DFT results

Formula & Space group & Case & experimental value & Functional & Remark & Result \\
\hline
CdCl₂ (cadmium chloride) & - & free-standing 2D crystal, bilayer, one layer rotated by 180°, Cl directly above Cl & - & PBE+D3(BJ) & - & electron affinity 4.1 eV \\
trigonal Cd₄TeSSe₂ & No. 156 & 3/3 SL & - & r²SCAN & - & calculated band gap 0.3 eV \\
MoWB4 & P-3m1 & 4 + 4 superlattice & - & GGA-PBEsol & - & density of states within about 0.4 eV of the Fermi level 0.288 states/eV per atom \\
orthorhombic Hf₃Ta₃Ti₂ & No. 47 & 1/1 SL & - & RPBE & doubtful: it includes the strain energy of another functional's geometry & energy of formation 0.2 eV per atom \\
Rb2Li2SeS & P21/m & 4 + 4 superlattice & - & r²SCAN & - & mean electron mass 0.32 electron masses \\
HfSiO4 & P21/c & - & - & PW91 & - & hole mass (harmonic mean over directions) 2.154 m_e \\
RbLaHfZrO6 & Cm & 1 + 1 superlattice & - & GGA-PBEsol & doubtful: it includes the strain energy of another functional's geometry & energy of formation -3.3 eV per atom \\
SrBaZr2O6 & P4/mmm & - & - & MACE-MPA-0 (machine-learned potential) & - & energy of formation -3.4 eV per atom \\
tetragonal TiCo₂Al & No. 123 & - & TiCo2Al (Heusler): saturation moment per atom = 0.185 μB & LDA & - & net moment 0.0 μB per atom \\
monoclinic CdAlGaS₄ & No. 3 & 2/2 SL & - & PBE+D3(BJ) & doubtful: it includes the strain energy of another functional's geometry & energy of formation -0.9 eV per atom \\
orthorhombic SiGeS₄ & No. 49 & 1/1 SL & - & MACE-MPA-0+D3(BJ) (machine-learned potential) & - & energy of formation -0.6 eV per atom \\
trigonal Mo₂SSe₃ & No. 156 & - & - & r²SCAN+rVV10 & - & mean electron mass 0.54 electron masses \\